First-principles data

Crystal & Symmetry & Functional & Volume [Å³/atom] \\
\hline
CrCoAl & I4mm & r2SCAN & 11.5 \\